DFT results

[r2SCAN+rVV10] a shorted capacitor of polar (Pca21) ZrO2 (001) between W-ended WN(0001) electrodes, 8 cation planes thick, NiAs-type WN strained to fit the film, abrupt single-domain model, polarization counted from cubic fluorite (remark: not checked against measurements; the electrode is strained by up to 6.8%): E⊥ in the film (normal to the film plane, negative if opposing P) = 1.2 MV/cm
[r2SCAN+rVV10] a shorted capacitor of polar (Pca21) ZrO2 (111) between Ru(0001) electrodes, 6 cation planes thick, hcp Ru strained to fit the film, abrupt single-domain model, polarization counted from cubic fluorite, with 1/2 O added and 1/2 H added for each outermost cation at its top interface, polarized toward the top interface (remark: not checked against measurements): E⊥ in the film (normal to the film plane, negative if opposing P) = 4.1 MV/cm
[PBEsol on r2SCAN+rVV10 geometries] short-circuited TiN(111)/Hf0.5Zr0.5O2(001)/TiN(111) capacitor with a polar Pca2_1 film and Ti-terminated electrodes, film: 8 cation layers of ordered alloy, electrodes: rock-salt TiN strained to film, model: abrupt and single-domain, P reference: cubic fluorite, top interface: 1/6 O added per outermost cation, P direction: toward top (remark: not checked against measurements; sensitive to spin): E⊥ in the film (normal to the film plane, negative if opposing P) = -1.0 MV/cm
[r2SCAN+rVV10] (001)-oriented polar orthorhombic Hf0.5Zr0.5O2 (space group Pca2_1) between short-circuited (110)-oriented tungsten electrodes, 8 cation planes thick, ordered alloy, bcc W strained to fit the film, abrupt single-domain model, polarization counted from cubic fluorite, with Zr in place of all the outermost cations at its top interface, polarized toward the top interface (remark: not checked against measurements): E⊥ in the film (normal to the film plane, negative if opposing P) = 3.1 MV/cm